[r²SCAN+rVV10//rev-vdW-DF2] the reaction CH3CO* → CH3* + CO* on Mo(321) (remark: the same calculation in rev-vdW-DF2 missed its lab check): activation barrier from the adsorbed reactant = 1.35 eV
[optB88-vdW//rev-vdW-DF2] dissociation of adsorbed CHC into adsorbed C2 and H on N-precovered Ru(0001) (5.9 N atoms per nm²), 1.02 nm² surface supercell (remark: the same calculation in rev-vdW-DF2 missed its lab check on clean surfaces' barriers; the layer rearranges into a higher form than its reference, and a lower one may exist): activation barrier from the adsorbed reactant = 1.81 eV, reverse activation barrier from the separately adsorbed products = 1.09 eV, energy of the transition state less that on the clean surface, both relative to the gas = 1.31 eV
[optB88-vdW//rev-vdW-DF2] SiH2Br(ads) → SiH2(ads) + Br(ads) on C54-TiSi2(131) (Si/Ti termination, a < b < c) (remark: the same calculation in rev-vdW-DF2 missed its lab check): activation barrier from the adsorbed reactant = 0.01 eV
[optB88-vdW//rev-vdW-DF2] the reaction SiO* → O* + Si* on Ir(111) (remark: the same calculation in rev-vdW-DF2 missed its lab check): activation barrier from the adsorbed reactant = 1.35 eV, energy of the transition state relative to the gas-phase reactant = -1.51 eV
[r²SCAN+rVV10//rev-vdW-DF2] TaN(10-11) surface reaction Ta(CH3)(NH)Cl2* → Ta(CH3)NCl2* + H* (ε phase, N-terminated slab) (remark: the same calculation in rev-vdW-DF2 missed its lab check; the barrier may be far too high, as the path may not begin at the reactant's lowest pose): activation barrier from the adsorbed reactant = 1.09 eV
[RPBE//rev-vdW-DF2] the reaction Co(PF3)* → Co* + PF3* on Co/Si-terminated CoSi(100): activation barrier from the adsorbed reactant = 0.28 eV
[optB88-vdW//rev-vdW-DF2] Mo(NH)(PF3)2* → Mo(PF3)2* + NH* on the Mo/N-terminated β-Mo2N(001) surface (remark: the same calculation in rev-vdW-DF2 missed its lab check): activation barrier from the adsorbed reactant = 0.49 eV
[r²SCAN+rVV10//rev-vdW-DF2] SiH2F2* → SiHF2* + H* on the Si-terminated (10-11) surface of hexagonal MoSi2 (remark: the same calculation in rev-vdW-DF2 missed its lab check; the saddle is mainly another motion than the bond's breaking): activation barrier from the adsorbed reactant = 0.28 eV, energy of the transition state relative to the gas-phase reactant = 0.02 eV
[RPBE//rev-vdW-DF2] reaction RhO(cod)* → Rh(cod)* + O* on Rh(211), cod: 1,5-cyclooctadiene: activation barrier from the adsorbed reactant = 0.20 eV
[optB88-vdW//rev-vdW-DF2] formation of IrF5* and CH3CH(CH2)CH3* from Ir(CH3CH(CH2)CH3)F5* on IrAl(110) terminated by both Al and Ir atoms (remark: the same calculation in rev-vdW-DF2 missed its lab check; a bond is so stretched that an adsorbate may be little more than its pieces; the barrier may be far too high, as the path may not begin at the reactant's lowest pose; only an estimate, as no saddle converged): activation barrier from the adsorbed reactant = 0.57 eV
[RPBE//rev-vdW-DF2] reaction Pt(CH3)(cod)* → Pt(cod)* + CH3* on Si-terminated PtSi(011) (axes b < a < c), cod: 1,5-cyclooctadiene: activation barrier from the adsorbed reactant = 0.41 eV
[r²SCAN+rVV10//rev-vdW-DF2] bond scission in SiH3N(C(CH3)(NCH(CH3)2))(CH(CH3)2)* giving iPr-amd* + SiH3* on NiSi(111) with mixed Ni/Si termination, iPr-amd: N,N'-diisopropylacetamidinate (remark: the same calculation in rev-vdW-DF2 missed its lab check): activation barrier from the adsorbed reactant = 0.79 eV, energy of the transition state relative to the gas-phase reactant = -0.76 eV
[optB88-vdW//rev-vdW-DF2] reaction Al(C2H5)(acac)* → Al(C2H5)* + acac* on Al-terminated RuAl(100), acac: acetylacetonate (remark: the same calculation in rev-vdW-DF2 missed its lab check; only an estimate, as no saddle converged): activation barrier from the adsorbed reactant = 2.29 eV
[RPBE//rev-vdW-DF2] the reaction HCl* → Cl* + H* on Si-terminated NbSi2(10-12) (remark: the saddle has no imaginary mode on a rigid slab; the saddle is mainly another motion than the bond's breaking): activation barrier from the adsorbed reactant = 0.12 eV, energy of the transition state relative to the gas-phase reactant = 0.14 eV
[optB88-vdW//rev-vdW-DF2] the reaction SiH(CH3)3* → Si(CH3)3* + H* on Cu(111) (remark: the same calculation in rev-vdW-DF2 missed its lab check): activation barrier from the adsorbed reactant = 0.35 eV, energy of the transition state relative to the gas-phase reactant = -0.28 eV
[r²SCAN+rVV10//rev-vdW-DF2] reaction CO* → C* + O* on Al-terminated θ-CuAl2(001) (remark: the same calculation in rev-vdW-DF2 missed its lab check): activation barrier from the adsorbed reactant = 0.15 eV, energy of the transition state relative to the gas-phase reactant = -0.65 eV
[rev-vdW-DF2] *CH3C(N)NH2 → *CH3C(N)NH + *H on the Al/Co-terminated CoAl(110) facet (remark: this method missed its lab check): activation barrier from the adsorbed reactant = 0.97 eV
[optB88-vdW//rev-vdW-DF2] reaction Al(C2H5)3* → Al(C2H5)2* + C2H5* on Al/Ni-terminated NiAl(110) precovered with 3.2 C2H5 per nm², 0.94 nm² surface supercell (remark: the same calculation in rev-vdW-DF2 missed its lab check on clean surfaces' barriers; the saddle has no imaginary mode on a rigid slab): activation barrier from the adsorbed reactant = 0.15 eV, energy of the transition state relative to the gas-phase reactant = -0.88 eV, energy of the transition state less that on the clean surface, both relative to the gas = 0.10 eV
[rev-vdW-DF2] cleavage of hydrogen from surface-bound CH4, with CH3 and H both staying adsorbed, on tetragonal WSi2(112) terminated by silicon (remark: this method missed its lab check): activation barrier from the adsorbed reactant = 1.42 eV, energy of the transition state relative to the gas-phase reactant = 1.28 eV
[rev-vdW-DF2] surface reaction TiNF(ads) → TiF(ads) + N(ads) on TiN(100) with mixed N/Ti termination (remark: this method missed its lab check): activation barrier from the adsorbed reactant = 3.02 eV
[rev-vdW-DF2] AlHBr_ads → AlBr_ads + H_ads on aluminum-terminated Al3Ti(110) (remark: this method missed its lab check): activation barrier from the adsorbed reactant = 0.36 eV